Calculated properties

When VGeS₄ (space group I4₁md, tetragonal) is calculated with MACE-MPA-0 (machine-learned potential) (remark: doubtful: the cell and its end members may not have kept one structure), the ΔE_mix vs. P42/mnm VS₂ and P42/mnm GeS₂ is -6.159 meV per atom.